When zirconium cobalt selenide (Zr7Co2Se2) [Imm2] is calculated with DFT (r2SCAN), the intraband plasma frequency is 2.15 eV, the root mean square (RMS) electron velocity on the Fermi surface is 1.97 ×10⁵ m/s, the ρ_0λ product is 23.3 ×10⁻¹⁶ Ω m², the plasma frequency along the direction where it is lowest is 1.29 eV, the maximum plasma energy ħω_p is 3.21 eV and the ρλ product along the best axis is 11.7 ×10⁻¹⁶ Ω m².